First-principles data

compound & space group & theory & mean distance from Co to its 12 nearest neighbours [Å] & mean distance from Rh to its 12 nearest neighbours [Å] \\
\hline
Co$_{2}$Rh$_{3}$PtNi$_{2}$ & Cm & r2SCAN & 2.620 & 2.623 \\